Simulation summary

Al2SiO5 (space group Cmcm); PBE+D3(BJ) (remark: doubtful: it includes the strain energy of another functional's geometry); energy difference ΔE with respect to the P-1 phase: 90.92 meV per atom